DFT results

Q: What does r²SCAN give for a (11-20) slab of LiAuC2 in P-6m2, hexagonal (13.1 Å slab)?
A: The calculated smallest direct gap is 1.310 eV.

Q: What does BEEF-vdW give for a neutral Ta-site vacancy (V(Ta)) in ordered Ta0.4Nb0.6Ru in P2/m, monoclinic (30-atom simulation cell)?
A: The density of states within about 0.4 eV of the Fermi level is 0.729 states/eV per atom.

Q: What does HSE06 give for a (100) slab of FePdNi3 in P-1, triclinic (8.2 Å slab)?
A: The work function is 4.1 eV.

Task: estimate the r²SCAN result for a neutral Ni-on-Cu antisite in Mg2NiCu3 in R-3m (24-atom cell).
Answer: density of states within about 0.4 eV of the Fermi level 0.454 states/eV per atom

Q: What does r2SCAN+rVV10 give for Y2RhNiAl in Imm2, orthorhombic?
A: The formation energy is -0.7 eV/atom.

Q: What does MACE-MPA-0 (machine-learned potential) give for a (110) slab of CoPt3 in Pmmm, orthorhombic (8.8 Å slab)?
A: The surface energy is 1.8 J/m2.

Task: estimate the LDA result for an Au atom occupying a Hg lattice site (Au(Hg)) in Pd5HgP in P4/mmm, tetragonal (sublattice concentration 1/4) (remark: doubtful: it includes the strain energy of another functional's geometry).
Answer: substitution energy 0.9 eV

Q: What does MACE-MPA-0+D3(BJ) (machine-learned potential) give for NaCeSe2 in R-3m?
A: The volume is 26 Å³/atom.

Task: estimate the HSE06 result for a (001) slab of arsenopyrite-type FeAsSe (10.8 Å slab).
Answer: electron affinity 4.5 eV

Q: What does PBEsol give for a Cl atom occupying a F lattice site (Cl(F)) (site 1 of 2) in a sheet of PdTaF6 (sublattice concentration 1/24)?
A: The work function is 6.1 eV.

Q: What does r2SCAN+D3(BJ) give for Ge substituting for C in Y2CBr2 in R-3m (1 in 7)?
A: The substitution energy is 0.2 eV.

Task: estimate the MS-B86bl result for a thin film exposing the (110) face of NiAl5 (around 8 angstroms thick, outermost aluminum swapped out for copper).
Answer: work function 4.3 eV

Task: estimate the HISS result for a neutral Pd-site vacancy (V(Pd)) (site 2 of 4) in Pd3Bi in Pmma, orthorhombic (32-atom simulation cell).
Answer: density of states within about 0.4 eV of the Fermi level 0.339 states/eV per atom

Task: estimate the LDA result for a Ge atom occupying an As lattice site (Ge(As)) (site 1 of 2) in Al7P5As2 in R3m, rhombohedral (sublattice concentration 1/8) (remark: doubtful: the moment doesn't fit the electron count, so bands are partly filled on this k-mesh).
Answer: calculated widest gap near the Fermi level 0.601 eV and calculated gap between filled and empty levels 0.000 eV

Task: estimate the EAM (force field) result for a (10-10) slab of WCo5 in P-62m, hexagonal (15.1 Å slab).
Answer: surface energy 2.1 J/m2

Task: estimate the HSE06 result for Pd8Ga2Ge in Immm, orthorhombic.
Answer: density of states within about 0.4 eV of the Fermi level 0.286 states/eV per atom